Computed values

DFT-r2SCAN predicts that Sc5Co2In4 (Pbam) has a magnetic moment per atom of 0.00 Bohr magnetons per atom.

DFT-r2SCAN predicts that La2CoIn8 (P4/mmm) has a magnetic moment per atom of 0.00 Bohr magnetons per atom.

DFT-r2SCAN predicts that V3Ru2Rh (P4/mmm) has a magnetic moment per atom of 0.59 Bohr magnetons per atom.

DFT-r2SCAN gives Mg5ZrAg4 (P4/mmm) a magnetic moment per atom of 0.00 Bohr magnetons per atom.

DFT-r2SCAN gives Li4Sc3TaS8 (R-3m) a magnetic moment per atom of 0.00 Bohr magnetons per atom.

r²SCAN+U predicts that Tl3Mg2NiF9 (P-3m1) has a magnetic moment per atom of 0.00 Bohr magnetons per atom.

DFT-r2SCAN predicts that GdBi2AuO6 (P2/m) has a magnetic moment per atom of 0.00 Bohr magnetons per atom.

r²SCAN+U gives CaLaFe2O6 (Pmn21) a magnetic moment per atom of 0.90 Bohr magnetons per atom.